First-principles data

According to r2SCAN meta-GGA, kesterite Ag2MnSnSe4 has a magnetic moment of 0.0 μB per atom.
At the r2SCAN meta-GGA level, GaSi8P (R3m) shows a volume of 20 Å³ per atom.
At the r²SCAN+rVV10 level, Mn(CN2)2 (P-3m1) shows a density of 2.86 g/cm³, an energy above competing phases of 487 meV/atom and a cohesive energy of 5.16 eV/atom.
At the r2SCAN meta-GGA level, trirutile V2WO6 shows a density of 6.69 g/cm³, an energy above competing phases of -24 meV/atom and a cohesive energy of 6.36 eV/atom. In the lab, V2WO6 (P42/mnm) shows a density of 6560 kg/m³.
At the r2SCAN meta-GGA level, ScHf2B6 (P63/mmc) shows a shear modulus of 244 GPa and a Young's modulus of 545 GPa.
At the DFT (PBE) level, Nb6Si2B (P-62m) shows a formation energy of -0.5 eV per atom.
According to r²SCAN+rVV10, HgW2Se4 (Pmm2) has a calculated least direct gap of 1.71 eV.
At the r²SCAN+rVV10 level, K2HgSe2 (I4/mmm) shows a calculated least direct gap of 2.03 eV.
According to r2SCAN meta-GGA, RbAg3Br4 (Pmn21) has a formation energy of -0.8 eV per atom.
According to r2SCAN meta-GGA, La3Lu4YO12 (Pm) has a formation energy of -3.8 eV per atom.
According to r²SCAN+rVV10 with independent particles and HSE06's gap, K2Si5S11 (P1) (gap: HSE06, wavelength: 589, thickness: 500) has a spread of the onset of absorption between polarisations of 0.13 eV, an absorption coefficient at 589 nm of 0.00 per μm, an electronic permittivity by independent particles of 4.86 and a Abbe number of 19.6.
According to DFT (PBE), Gd3CrS6 (C2/m) has a volume of 22 Å³ per atom.